r2SCAN run on Hf2Ni2Bi in No. 127 finished: wavelength of the dip in reflectivity = 490 nm, dip reflectance = 50 %
r²SCAN+U run on Sr2FeAlO6 in No. 225 finished: wavelength of the dip in reflectivity = 570 nm, dip reflectance = 32 %
r2SCAN run on AuRhSnSe3 in No. 63 finished: wavelength of the dip in reflectivity = 500 nm, dip reflectance = 40 %
r2SCAN run on ScAg2In4 in No. 123 finished: wavelength of the dip in reflectivity = 480 nm, dip reflectance = 58 %
r2SCAN run on ZnAl2 in No. 139 finished: wavelength of the dip in reflectivity = 670 nm, dip reflectance = 72 %
r²SCAN+rVV10 run on Cs3Ag2CdCl9 in No. 164 finished: wavelength of the dip in reflectivity = 520 nm, dip reflectance = 1 %
r2SCAN run on Sr2CaCu4O8 in No. 65 finished: wavelength of the dip in reflectivity = 550 nm, dip reflectance = 26 %
r2SCAN run on Er3Cu4Ge4 in No. 71 finished: wavelength of the dip in reflectivity = 520 nm, dip reflectance = 43 %
r2SCAN run on RhCuZn6 in No. 25 finished: wavelength of the dip in reflectivity = 460 nm, dip reflectance = 50 %
r²SCAN+rVV10 run on NbVSe4 in P-6m2 finished: wavelength of the dip in reflectivity = 520 nm, dip reflectance = 33 %
r2SCAN run on Sc2MgPd4Ga in No. 166 finished: wavelength of the dip in reflectivity = 460 nm, dip reflectance = 33 %
r2SCAN run on Mg2AgSn in No. 11 finished: wavelength of the dip in reflectivity = 540 nm, dip reflectance = 61 %